[PBEsol (partly with r²SCAN force constants) + T-matrix and Boltzmann transport] 4H-SiC, Pt(C), 4H phase, k-type C position, uncharged, defect conc. 1E20/cm3, directional avg. (remark: the same calculation in r2SCAN missed its lab check; from a small supercell, whose images affect the defect strongly): reduction of the lattice thermal conductivity at 300 K = 75 %, added thermal resistivity at 300 K = 7.1 m K/kW